DFT results

With HSE, we obtain for a Se dopant on an As site (site 2 of 4) in In3B2As4Sb (P1, #1) (site fraction 1/16) (remark: doubtful: it includes the strain energy of another functional's geometry) a substitution energy E_sub of 0.17 eV.
With MACE-MPA-0 (machine-learned potential), we obtain for Be substituting for Cr in A15 Cr3Rh (Pm-3n) (1 in 24) (remark: doubtful: the cells may differ in a second way, such as a distortion that only some of them made, so their differences needn't come from the stated change) a substitution energy E_sub of -0.30 eV.
Calculations on a Ta dopant on a Nb site in CuRuNb (I4mm, #107) (site fraction 1/9) with r2SCAN+SOC yield a substitution energy E_sub of -0.22 eV.
Calculations on a Bi dopant on a Te site in ordered K0.5Na0.5CuTe (P-3m1, #164) (site fraction 1/8) with PBEsol+D3(BJ) (remark: doubtful: it includes the strain energy of another functional's geometry) yield a substitution energy E_sub of 1.65 eV.
Calculations on Cu substituting for Pt (site 3 of 3) in La2Pt4Al3Si (C222) (1 in 12) with r²SCAN yield a substitution energy E_sub of 2.03 eV.
Calculations on a Ti dopant on an In site in AlGaInSb3 (P2, #3) (site fraction 1/4) with r²SCAN yield a substitution energy E_sub of 0.74 eV.
Calculations on S substituting for P (site 1 of 4) in In2PAs (R3m) (1 in 12) with LDA (remark: doubtful: it includes the strain energy of another functional's geometry) yield a substitution energy E_sub of -0.15 eV.
With HSE, we obtain for a W dopant on a Cu site in chalcostibite CuSbS2 (site fraction 1/8) (remark: doubtful: it includes the strain energy of another functional's geometry) a substitution energy E_sub of 2.91 eV.
With HSE, we obtain for a Ca dopant on a Sr site (16-fold site) in Ag11Sr3 (C2/m, #12) (site fraction 1/6) a substitution energy E_sub of 0.04 eV.
With r2SCAN+rVV10, we obtain for a Rh dopant on an Ag site in alpha′-InAg3 (site fraction 1/24) a substitution energy E_sub of -0.24 eV.
With PET-OMat-S+D3(BJ) (machine-learned potential), we obtain for a Cd dopant on a Ga site (site 4 of 5) in Ga5InPAs5 (Pm, #6) (site fraction 1/10) a substitution energy E_sub of 0.98 eV.
With MACE-MPA-0+D3(BJ) (machine-learned potential), we obtain for a Te dopant on a Se site (site 1 of 7) in Sn3ZrSSe7 (P1, #1) (site fraction 1/14) a substitution energy E_sub of 0.60 eV.
Calculations on a Sc dopant on a Ti site in TiS (P-6m2, #187) (site fraction 1/18) with PET-MAD-S 1.6 (machine-learned potential) yield a substitution energy E_sub of -0.83 eV.
With r2SCAN+D3(BJ), we obtain for a S dopant on an O site (site 2 of 2) in AuLa2LiO2Te2 (P-4m2, #115) (site fraction 1/8) a substitution energy E_sub of 3.66 eV.
With LDA, we obtain for an In dopant on a Mg site in karrooite (Ti2MgO5) (Cmcm, #63) (site fraction 1/6) (remark: doubtful: it includes the strain energy of another functional's geometry) a substitution energy E_sub of 3.64 eV.
With HSE, we obtain for Bi substituting for Sn in kesterite Cu2ZnSnSe4 (I-4) (1 in 4) (remark: doubtful: it includes the strain energy of another functional's geometry) a substitution energy E_sub of 1.42 eV.
Calculations on a P dopant on an O site in BiCuO2 (Immm, #71) (site fraction 1/16) with GGA-PBEsol yield a substitution energy E_sub of 3.89 eV.
With r2SCAN+D3(BJ)-ATM, we obtain for a N dopant on a S site (site 5 of 7) in ordered W0.6Mo0.4S1.4Se0.6 (Cm, #8) (site fraction 1/14) (remark: doubtful) a substitution energy E_sub of 1.67 eV.
With HSE, we obtain for Mo substituting for Rh in Rh (Fm-3m) (1 in 27) (remark: doubtful: it includes the strain energy of another functional's geometry) a substitution energy E_sub of -1.58 eV.
Calculations on a Ti dopant on a Zn site (site 1 of 3) in tetragonal Zn3P2 (site fraction 1/24) with GGA-PBEsol yield a substitution energy E_sub of -0.38 eV.
With r²SCAN, we obtain for Sb substituting for Mg (site 1 of 2) in Mg2PbMnO6 (R3) (1 in 8) (remark: doubtful) a substitution energy E_sub of 2.76 eV.
Calculations on a Nb dopant on a Ba site in TaBiBa2O6 (R-3, #148) (site fraction 1/6) with HSE yield a substitution energy E_sub of 3.26 eV.
With vdW-DF3-opt1, we obtain for an In dopant on a Ti site in a sheet of PtTiSe4 (site fraction 1/6) (remark: doubtful: it includes the strain energy of another functional's geometry) a substitution energy E_sub of 3.10 eV.
Calculations on substitutional Pt in rhombohedral Sb (R-3m, #166) (site fraction 1/32) with GGA-PBEsol yield a substitution energy E_sub of -0.07 eV.